Calculated properties

trigonal Sb$_2$Te(0001) deposited on orthorhombic InGaN$_2$(010) [wurtzite (10-10)] | r²SCAN+rVV10 with HSE06 band edges (remark: this method failed a lab check: a barrier's change between two metals on one substrate) | Φ$_{Bn}$ 0.149 eV | Φ$_{Bp}$ 1.45 eV